Simulation summary

PBE run on Li7NS2 (P-3m1, no. 164) finished: ΔHf = -0.87 eV atom⁻¹